Crystal	Space group	System	Theory	Remark	Result
gas-phase dissociative electron attachment e⁻ + SiMe2(NC4H8) → SiMe(NC4H8) + CH3⁻	-	ligand: pyrrolidino	ωB97M-V//ωB97X-D3(BJ)	not checked against measurements	minimum energy thermochemically required for the reaction at 0 K 1.89 eV
elementary step SiI<sub>3</sub>CH<sub>3</sub>* → SiI<sub>2</sub>CH<sub>3</sub>* + I* over the silicon-terminated (021) facet of C49-phase TiSi<sub>2</sub> (axis convention a < c < b)	-	-	optB88-vdW//rev-vdW-DF2	the same calculation in rev-vdW-DF2 missed its lab check	activation energy from the adsorbed reactant 0.05 eV; E<sub>TS</sub> relative to the gas-phase reactant -0.61 eV
(SH)_Te in free-standing monolayer 2H-MoTe<sub>2</sub>	-	-	dielectric-dependent range-separated hybrid r²SCAN	such values missed their lab check	E(0/+1) - E<sub>VBM</sub> 1.07 eV; E<sub>CBM</sub> - E(0/+1) 0.83 eV; defect level ε(+1/0) with respect to the vacuum level -4.33 eV; E(−1/0) - E<sub>VBM</sub> 1.62 eV; E<sub>CBM</sub> - E(−1/0) 0.28 eV; defect level ε(0/-1) with respect to the vacuum level -3.78 eV
gaseous BCl2(SMe)	-	name: dichloro(methanethiolato)borane	ωB97M-V//ωB97X-D3(BJ)	not checked against measurements	ionisation energy (vertical) 9.89 eV; adiabatic ionisation potential (AIP) 9.56 eV; EA_ad 0.08 eV; vertical photodetachment energy of the anion 1.51 eV
Ir	Fm-3m	Ru migration by the vacancy mechanism, on Ir's site, paired with a vacancy of Ir	optB86b-vdW on r²SCAN geometries	-	magnetic moment of Ru at the transition state 0.0 μB
rutile GeO2	P42/mnm	P on Ge's site, charge +1, no free-carrier scattering, 1e20 defects/cm³, averaged over directions	r²SCAN + T-matrix and Boltzmann transport	this method missed its lab check on dopants that give free carriers; the defect's scattering is probably a little low	suppression of the phonon thermal conductivity at 300 K 12 %; extra thermal resistivity at T = 300 K 2.6 m K/kW
Cu (111), bare	-	(cyclopentadienyl)tris(dimethylamido)hafnium adsorbed on a full inhibitor layer of hexafluoroacetylacetone (enol) (bound by Hhfac → C5HO2F6* + ½ H2; 2.7 per nm²), 1.48 nm² surface unit cell, gas-phase pressure of 10 Pa	transition-state theory on r²SCAN+rVV10	not checked against measurements; with estimated vibrations	log10(θ) at adsorption-desorption equilibrium for the intact molecule, 250 °C, reactions ignored -9.5
gallium nitride	-	interstitial N adjacent to interstitial N (N<sub>i</sub>–N<sub>i</sub>), charge 0, atom: N with 4 Ga at 1.86 to 2.03 Å, 2.5 Å from the defect	PBEsol ΔSCF on r²SCAN geometries	such values missed their lab check	change in nitrogen 1s binding energy from its perfect-crystal value -0.47 eV
an isolated pair of neutral Ba and Hf atoms	-	lowest electronic state found, relative to the separate atoms	scalar-relativistic Hartree-Fock	not checked against measurements	interatomic potential at 0.9 Å 493.3 eV; interatomic potential at 1 Å 320.0 eV
wurtzite GaN with Zn on 18.8% of the cation sites and compensating vacancies on 6.25% of the N sites	-	stress-free, one quasi-random Ga39Zn9N45 cell	r²SCAN+rVV10	this method missed its lab check	high-frequency dielectric constant perpendicular to the c axis 5.92; ε<sub>zz</sub>^∞ (z ∥ c) 6.11
aqueous equilibrium [Ce(H2O)9]⁴⁺ + C2H3O2⁻ ⇌ [Ce(C2H4O2)(OH)(H2O)7]³⁺ + H2O	-	ligand, in any protonation state: acetate	ωB97M-V/C-PCM//B3LYP-D4 with no outer waters	the same calculation in ωB97M-V/SMD missed its lab check	log K for binding at 25 °C 29.9
Li-Ti co-doped wurtzite GaN with 4.17% Li and 8.33% Ti on the cation sites	-	fully relaxed, single Ga<sub>42</sub>Ti<sub>4</sub>Li<sub>2</sub>N<sub>48</sub> SQS	HSE	not checked against measurements	open-circuit LA velocity along c, v<sub>L</sub>^D 7.91 km s⁻¹